{"formula": "Fe3Y2Si (10-10)", "sg": "#194", "case": "slab thickness = 4.4 Å", "xc": "DFT (PBEsol)", "WF [eV]": 2.98}